Calculated properties

- hydroxylated monoclinic HfO2(-111) slab with a terminal OH density of 2.3 nm⁻² and a bridging OH density of 2.3 nm⁻², reaction Ru(tmm)(CO)3 → RuC7H6O3* (in which the surface's O-H bond parts; Ru(tmm)(CO)3 = tricarbonyl(trimethylenemethane)ruthenium) at a full inhibitor layer of (dimethylamino)trimethylsilane (bound by SiMe3(NMe2) + H* → SiC3H9* + C2H7N; 3.1 per nm²), 1.31 nm² cell, gas at 10 Pa: transition-state theory on rev-vdW-DF2//r²SCAN+rVV10 (remark: not checked against measurements; a higher saddle may lie on the way; with estimated vibrations) Arrhenius activation energy at 250 °C, relative to the adsorbed state 3.64 eV, lg(k/s⁻¹) for the reaction starting from the adsorbed state, 250 °C -23.7, lg(rf / s⁻¹) per site, reverse reaction excluded, T = 250 °C -34.7
- Si(100)-(2×1), with one H on each dimer atom, reaction Si-H* + Mo(NtBu)2(NMe2)2 → Si-Mo(NtBu)2(NMe2)* + HNMe2 (Mo(NtBu)2(NMe2)2 = bis(tert-butylimido)bis(dimethylamido)molybdenum), 2.36 nm² cell, gas at 10 Pa: transition-state theory on ωB97M-V//r²SCAN+rVV10 (remark: r2SCAN+rVV10 missed its lab check on sticking probabilities; a higher saddle may lie on the way) Arrhenius activation energy at 250 °C, relative to the adsorbed state 0.81 eV, lg(k/s⁻¹) for the reaction starting from the adsorbed state, 250 °C 5.5, log10 γ (γ = reaction probability per collision) at 250 °C -7.0
- pristine Cu(111), reaction [C8H17O3P]H* + Hf(NMe2)4 → [C8H17O3P]Hf(NMe2)3* + HNMe2 (Hf(NMe2)4 = tetrakis(dimethylamido)hafnium) at a full inhibitor layer of octylphosphonic acid (bound by OctPO3H2 → PC8H18O3* + ½ H2; 5.4 per nm²), less one molecule per cell,, 1.48 nm² cell, gas at 10 Pa: transition-state theory on rev-vdW-DF2//r²SCAN+rVV10 (remark: not checked against measurements; from a constrained structure, not a true saddle; the reference layer relaxed to a lower form; with estimated vibrations) Arrhenius activation energy at 250 °C, relative to the adsorbed state 4.64 eV, lg(k/s⁻¹) for the reaction starting from the adsorbed state, 250 °C -34.8, log10 γ (γ = reaction probability per collision) at 250 °C -50.8
- amorphous SiO2 after drying, with exposed, strained Si and a free OH coverage of 1.4 per nm², reaction Ru(EtCp)2 → RuC14H17* + H* (Ru(EtCp)2 = bis(ethylcyclopentadienyl)ruthenium) at a full inhibitor layer of aniline (bound by aniline → C6H6N* + H*; 1.4 per nm²), less one molecule per cell,, 1.45 nm² cell, gas at 10 Pa: transition-state theory on optB88-vdW//r²SCAN+rVV10 (remark: not checked against measurements; an unconfirmed saddle; crowded by its periodic images; one patch of a glass that a learned potential made; the slab has a lower form; with estimated vibrations) Arrhenius activation energy at 250 °C, relative to the adsorbed state 0.77 eV, lg(k/s⁻¹) for the reaction starting from the adsorbed state, 250 °C 3.7
- pristine W(110), reaction SiMe2(tBu)(NMe2) → C8H20NSi* + H* (by C-H scission; SiMe2(tBu)(NMe2) = (tert-butyl)(dimethylamino)dimethylsilane), 1.13 nm² cell, gas at 10 Pa: transition-state theory on r²SCAN+rVV10 (remark: this method missed its lab check on sticking probabilities) Arrhenius activation energy at 250 °C, relative to the adsorbed state 0.25 eV, log10 of the frequency factor for reaction of the adsorbed molecule in s⁻¹ at 250 °C 12.5, lg(k/s⁻¹) for the reaction starting from the adsorbed state, 250 °C 10.1, log10(k_rev/s⁻¹) at 250 °C -1.2, log10 γ (γ = reaction probability per collision) at 250 °C 0.0
- Ru(0001) with 1 ML of H in fcc hollow sites, reaction Hf(NMe2)4 → C8H23HfN4* + H* (by C-H scission; Hf(NMe2)4 = tetrakis(dimethylamido)hafnium), 1.01 nm² cell, gas at 10 Pa: transition-state theory on r²SCAN+rVV10 (remark: this method missed its lab check on sticking probabilities; another reaction may be faster; from a constrained structure, not a true saddle; with estimated vibrations) Arrhenius activation energy at 250 °C, relative to the adsorbed state 1.11 eV, log10 of the frequency factor for reaction of the adsorbed molecule in s⁻¹ at 250 °C 13.9, lg(k/s⁻¹) for the reaction starting from the adsorbed state, 250 °C 3.2, log10(k_rev/s⁻¹) at 250 °C 11.7, log10 γ (γ = reaction probability per collision) at 250 °C -6.7
- TiN(111) + 1 ML O (next-layer N sites) + 1/3 ML H (on O), reaction O-H* + HfCl4 → O-HfCl3* + HCl at a full inhibitor layer of 3-hexyne (bound by hexyne + H* → C6H11*; 3.1 per nm²), 1.62 nm² cell, gas at 10 Pa: transition-state theory on optB88-vdW//r²SCAN+rVV10 (remark: not checked against measurements; from a constrained structure, not a true saddle; the true top may be higher; with estimated vibrations) Arrhenius activation energy at 250 °C, relative to the adsorbed state 1.60 eV, lg(k/s⁻¹) for the reaction starting from the adsorbed state, 250 °C -4.5, log10 γ (γ = reaction probability per collision) at 250 °C -16.7
- NH2/NH-terminated amorphous Si3N4 (4.3 NH2/nm², 4.3 NH/nm²), reaction [C5H7O2]* + Mo(C6H6)2 → [C5H7O2]Mo(C6H6)* + C6H6 at a full inhibitor layer of acetylacetone (enol) (bound by Hacac + NH2* → C5H7O2* + NH3; 3.4 per nm²), less one molecule per cell,, 1.16 nm² cell, gas at 10 Pa: transition-state theory on HSE06-D3(BJ)//r²SCAN+rVV10 (remark: not checked against measurements; from a constrained structure, not a true saddle; its edge-sharing tetrahedra may be unusually reactive; one patch of a glass that a learned potential made; the slab has a lower form; with estimated vibrations) Arrhenius activation energy at 250 °C, relative to the adsorbed state 1.63 eV, lg(k/s⁻¹) for the reaction starting from the adsorbed state, 250 °C -3.5
- bare amorphous Al2O3, reaction [C6H5N]H* + Ru(EtCp)2 → [C6H5N]Ru(EtCp)* + EtCpH (Ru(EtCp)2 = bis(ethylcyclopentadienyl)ruthenium) at a full inhibitor layer of aniline (bound by aniline → C6H6N* + H*; 2.7 per nm²), less one molecule per cell,, 1.11 nm² cell, gas at 10 Pa: transition-state theory on r²SCAN+rVV10 (remark: not checked against measurements; crowded by its periodic images; one patch of a glass that a learned potential made; with estimated vibrations) Arrhenius activation energy at 250 °C, relative to the adsorbed state 3.66 eV, log10 of the frequency factor for reaction of the adsorbed molecule in s⁻¹ at 250 °C 13.7, lg(k/s⁻¹) for the reaction starting from the adsorbed state, 250 °C -21.6
- hydrogen-passivated Si0.5Ge0.5(100)-(2×1) surface with a single H on every dimer atom, reaction Ge-H* + B2H6 → Ge-B2H5* + H2, 1.22 nm² cell, gas at 10 Pa: transition-state theory on optB88-vdW//r²SCAN+rVV10 (remark: r2SCAN+rVV10 missed its lab check on sticking probabilities; one random arrangement of the alloy; other bonds change too) Arrhenius activation energy at 250 °C, relative to the adsorbed state 1.26 eV, lg(k/s⁻¹) for the reaction starting from the adsorbed state, 250 °C -0.1, log10(k_rev/s⁻¹) at 250 °C -1.7, log10 γ (γ = reaction probability per collision) at 250 °C -12.8